In3Al2P5 [Imm2], neutral indium-on-aluminum antisite defect, supercell of 30 atoms by PBE -> mean outward relaxation of the nearest neighbours around the defect 0.147 Å, displacement d_max of the most displaced host atom 0.151 Å
GaAl3O6 [R3], neutral missing oxygen atom (site 2 of 2), supercell of 40 atoms by PBE -> mean outward relaxation of the nearest neighbours around the defect -0.026 Å, displacement d_max of the most displaced host atom 0.202 Å
BaPbZr2O6 [Amm2], neutral missing oxygen atom (site 3 of 4), supercell of 30 atoms by PBEsol -> mean outward relaxation of the nearest neighbours around the defect 0.125 Å, displacement d_max of the most displaced host atom 0.452 Å
SnZrS2Se2 [P3m1], neutral Sn-on-Se antisite (next to 3 Sn), 24-atom cell by r2SCAN+D3(BJ) -> mean outward relaxation of the nearest neighbours around the defect 0.046 Å, displacement d_max of the most displaced host atom 0.122 Å
Hf3NbO8 [Pmm2], neutral Hf vacancy (site 1 of 2), 24-atom cell by PBEsol -> mean outward relaxation of the nearest neighbours around the defect 0.162 Å, displacement d_max of the most displaced host atom 0.536 Å
Mg3Zn2O5 [R-3m], neutral missing magnesium atom (site 2 of 2), supercell of 40 atoms by PBE -> mean outward relaxation of the nearest neighbours around the defect 0.137 Å, displacement d_max of the most displaced host atom 0.167 Å
YSc4N5 [I4/m], neutral missing nitrogen atom (next to 4 Sc and 2 Y), supercell of 40 atoms by PBEsol -> mean outward relaxation of the nearest neighbours around the defect 0.085 Å, displacement d_max of the most displaced host atom 0.129 Å
Ti2HfMoC4 [P2/m], neutral C vacancy (next to 1 Hf, 2 Mo and 3 Ti), 32-atom cell by PBE -> mean outward relaxation of the nearest neighbours around the defect 0.117 Å, displacement d_max of the most displaced host atom 0.145 Å
HfZr3O8 [I-42m], neutral missing zirconium atom (site 2 of 2), supercell of 24 atoms by PBEsol -> mean outward relaxation of the nearest neighbours around the defect 0.220 Å, displacement d_max of the most displaced host atom 0.293 Å
SnPtS2Se2 [P3m1], neutral Sn-on-Pt antisite, 24-atom cell by PBE+D3(BJ) -> mean outward relaxation of the nearest neighbours around the defect 0.170 Å, displacement d_max of the most displaced host atom 0.182 Å
SnSiGe2 [P3m1], neutral Ge vacancy (site 6 of 6), 36-atom cell by PBE -> mean outward relaxation of the nearest neighbours around the defect -0.413 Å, displacement d_max of the most displaced host atom 0.465 Å
Sn5Si7 [P3m1], neutral missing tin atom (site 5 of 5), supercell of 36 atoms by PBE -> mean outward relaxation of the nearest neighbours around the defect -0.480 Å, displacement d_max of the most displaced host atom 0.635 Å
CoAg2Al3 [P3m1], neutral Ag vacancy (next to 6 Ag, 3 Al and 3 Co), 24-atom cell by PBEsol -> mean outward relaxation of the nearest neighbours around the defect -0.076 Å, displacement d_max of the most displaced host atom 0.295 Å
coesite (silicon dioxide) [C2/c], neutral missing oxygen atom (site 3 of 5), supercell of 24 atoms by r2SCAN -> mean outward relaxation of the nearest neighbours around the defect -0.213 Å, displacement d_max of the most displaced host atom 0.220 Å
L12-ordered Pt3Ni, neutral missing nickel atom, supercell of 32 atoms by PBE -> mean outward relaxation of the nearest neighbours around the defect -0.022 Å, displacement d_max of the most displaced host atom 0.022 Å
thallium indium disulfide-II, neutral missing indium atom, supercell of 28 atoms by PBEsol -> mean outward relaxation of the nearest neighbours around the defect 0.190 Å, displacement d_max of the most displaced host atom 0.195 Å
Zr2Ta5C7 [C2/m], neutral Zr-on-Ta antisite (site 3 of 3), 28-atom cell by PBEsol -> mean outward relaxation of the nearest neighbours around the defect 0.045 Å, displacement d_max of the most displaced host atom 0.050 Å
W2Mo2S5Se3 [Pm], neutral sulfur-on-molybdenum antisite defect (next to 5 S and 1 Se), supercell of 24 atoms by PBE+D3(BJ) -> mean outward relaxation of the nearest neighbours around the defect 0.025 Å, displacement d_max of the most displaced host atom 0.090 Å
tetragonal zirconium oxysulfide [P4/nmm], neutral missing zirconium atom, supercell of 48 atoms by PBE -> mean outward relaxation of the nearest neighbours around the defect 0.116 Å, displacement d_max of the most displaced host atom 0.593 Å
Ga5P3As2 [Cm], neutral missing arsenic atom (site 1 of 2), supercell of 30 atoms by PBEsol -> mean outward relaxation of the nearest neighbours around the defect -0.299 Å, displacement d_max of the most displaced host atom 0.431 Å
Li2Co3NbO8 [P63mc], neutral Nb-on-Co antisite, 28-atom cell by PBE -> mean outward relaxation of the nearest neighbours around the defect 0.056 Å, displacement d_max of the most displaced host atom 0.308 Å
Sn3Ge5 [P3m1], neutral tin-on-germanium antisite defect (site 3 of 5), supercell of 32 atoms by PBE -> mean outward relaxation of the nearest neighbours around the defect 0.114 Å, displacement d_max of the most displaced host atom 0.176 Å
VTa2NbC4 [Pmm2], neutral Nb-on-C antisite (site 4 of 4), 32-atom cell by r2SCAN -> mean outward relaxation of the nearest neighbours around the defect 0.221 Å, displacement d_max of the most displaced host atom 0.682 Å
In3Al3N4As2 [P3m1], neutral missing nitrogen atom (site 3 of 4), supercell of 36 atoms by r2SCAN -> mean outward relaxation of the nearest neighbours around the defect -0.052 Å, displacement d_max of the most displaced host atom 0.155 Å
Hf2Si2PI [P4mm], neutral missing silicon atom, supercell of 24 atoms by PBEsol -> mean outward relaxation of the nearest neighbours around the defect -0.009 Å, displacement d_max of the most displaced host atom 0.075 Å
SiGe5 [I-4m2], neutral missing silicon atom, supercell of 30 atoms by PBEsol -> mean outward relaxation of the nearest neighbours around the defect -0.379 Å, displacement d_max of the most displaced host atom 0.385 Å
Ru3Pt5 [C2/m], neutral missing ruthenium atom (next to 4 Pt and 8 Ru), supercell of 24 atoms by PBEsol -> mean outward relaxation of the nearest neighbours around the defect -0.022 Å, displacement d_max of the most displaced host atom 0.097 Å
cuprite (copper(I) oxide), neutral missing oxygen atom, supercell of 24 atoms by PBEsol -> mean outward relaxation of the nearest neighbours around the defect -0.322 Å, displacement d_max of the most displaced host atom 0.322 Å
NbFeSb [F-43m], neutral Nb-on-Sb antisite, 24-atom cell by PBEsol -> mean outward relaxation of the nearest neighbours around the defect -0.095 Å, displacement d_max of the most displaced host atom 0.095 Å
In3PSb2 [Cm], neutral missing phosphorus atom, supercell of 30 atoms by PBEsol -> mean outward relaxation of the nearest neighbours around the defect -0.211 Å, displacement d_max of the most displaced host atom 0.539 Å
TiMoS3Te [P3m1], neutral S vacancy (site 2 of 3), 24-atom cell by PBE+D3(BJ) -> mean outward relaxation of the nearest neighbours around the defect 0.232 Å, displacement d_max of the most displaced host atom 0.768 Å
CsTeSeO6 [Imma], neutral Cs vacancy, 36-atom cell by PBE -> mean outward relaxation of the nearest neighbours around the defect -0.012 Å, displacement d_max of the most displaced host atom 0.102 Å